Simulation summary

crystal, symmetry, functional, result
triclinic MnMoF₆, No. 2, r²SCAN+U, quadrupole coupling size (Mo) 8.52 MHz; highest NQR line (Mo) 2.56 MHz
Ba2InBiSb, P21/m, r²SCAN+rVV10, quadrupole coupling size (Bi) 540 MHz; highest NQR line (Bi) 83.4 MHz; field gradient Vzz (Sb) 21.0 ×10²¹ V/m²; field gradient's asymmetry (Sb) 0.04; quadrupole coupling size (Sb) 276 MHz; highest NQR line (Sb) 82.7 MHz
Sc4Rh2PdIn, R-3m, r²SCAN, quadrupole coupling size (In) 9.46 MHz; highest NQR line (In) 1.58 MHz
CrZrTe4, P2/m, r²SCAN+rVV10, quadrupole coupling size (Zr) 15.8 MHz; highest NQR line (Zr) 4.62 MHz